TaVSi (Fmmm), no spin; r2SCAN meta-GGA; average volume per atom: 15 Å³ per atom
Ti2NbC3 (P-3m1); r2SCAN meta-GGA; average volume per atom: 11 Å³ per atom
NaDy3S4 (Pm-3m); r2SCAN meta-GGA; average volume per atom: 21 Å³ per atom
NbAg2 (P6/mmm); r2SCAN meta-GGA; average volume per atom: 17 Å³ per atom